Calculated properties

HfZrO4 in P21, Ba on Zr's site, an ordered alloy
functional: DD-RSH-CAM
trap level Et − Ev (0/-2): 2.28 eV
trap depth Ec − Et (0/-2): 4.44 eV

N2(a) → 2 N(a), RuAl(110), Al/Ru termination
functional: r²SCAN+rVV10//rev-vdW-DF2
remark: the same calculation in rev-vdW-DF2 missed its lab check; the slab's lower magnetic state isn't used
reaction barrier measured from the adsorbed reactant: 1.85 eV
transition-state level on the energy profile, with the gas-phase reactant as zero: 0.86 eV